Task: estimate the r2SCAN+rVV10 result for an unsupported (101) nanosheet comprising 6 cationic layers of t-ZrO₂ (P42/nmc) (indexed on a 3.6 × 3.6 × 5.2 Å cell, bare, doped with 1 La for Zr and 1 F for O per 45 Å² cell, dopants in the middle layers) (remark: not checked against measurements).
Answer: mean change on doping in the bond vectors of cation layer 1, counted from the surface, mean of both faces 0.15 Å, mean change on doping in the bond vectors of cation layer 2, counted from the surface, mean of both faces 0.14 Å and mean change on doping in the bond vectors of cation layer 3, counted from the surface, mean of both faces 0.21 Å

Task: estimate the r2SCAN+rVV10 result for a free-standing (001) slab of polar orthorhombic (Pca21) HfO₂ with 6 cation layers (polar axis c, 1 by 2 cell, positive face plus 2 OH⁻, negative face plus 2 H⁺, Nb for Hf (1) and N for O (1) per 52 Å² cell, middle-layer dopants) (remark: not checked against measurements).
Answer: mean doping-induced bond-vector change in cation layer 1 from the positive polar face 0.01 Å, mean doping-induced bond-vector change in cation layer 2 from the positive polar face 0.01 Å, mean doping-induced bond-vector change in cation layer 3 from the positive polar face 0.05 Å, mean doping-induced bond-vector change in cation layer 4 from the positive polar face 0.06 Å, mean doping-induced bond-vector change in cation layer 5 from the positive polar face 0.03 Å and mean doping-induced bond-vector change in cation layer 6 from the positive polar face 0.02 Å

Task: estimate the r2SCAN+rVV10 result for a free-standing (010) slab of polar orthorhombic (Pca21) Hf₀.₅Zr₀.₅O₂ with 6 cation layers (polar axis c, Hf and Zr in alternate planes, 2×1 cell, bare, doped with 1 Ti for Hf per 53 Å² cell, dopants in the second cation layer) (remark: not checked against measurements).
Answer: mean bond-vector displacement upon doping in cation plane 1 from the face nearest the dopants 0.10 Å, mean bond-vector displacement upon doping in cation plane 2 from the face nearest the dopants 0.15 Å, mean bond-vector displacement upon doping in cation plane 3 from the face nearest the dopants 0.08 Å, mean bond-vector displacement upon doping in cation plane 4 from the face nearest the dopants 0.02 Å, mean bond-vector displacement upon doping in cation plane 5 from the face nearest the dopants 0.01 Å and mean bond-vector displacement upon doping in cation plane 6 from the face nearest the dopants 0.01 Å